Simulation summary

[r2SCAN meta-GGA] Ge₂AlGa₃O₈ in P1, triclinic: mean nearest-neighbour (NN) distance of aluminum for a coordination number of 4 = 1.765 Å
[HSE06 hybrid DFT] InAl₂Ga₂PAs₄ in Cm, monoclinic: mean nearest-neighbour (NN) distance of aluminum for a coordination number of 4 = 2.450 Å, mean nearest-neighbour (NN) distance of gallium for a coordination number of 4 = 2.453 Å